Calculated properties

gas-phase dissociative electron attachment e⁻ + AsMe2(SiMe3) → AsMe2 + SiMe3⁻ by ωB97M-V//ωB97X-D3(BJ) (remark: not checked against measurements) -> thermochemical threshold energy at 0 K 1.95 eV
gas-phase dissociative ionization e⁻ + PMe2Ph → PMePh⁺ + CH3 + 2 e⁻ by CCSD(T)//ωB97X-D3(BJ) (remark: not checked against measurements) -> thermochemical threshold energy at 0 K 10.18 eV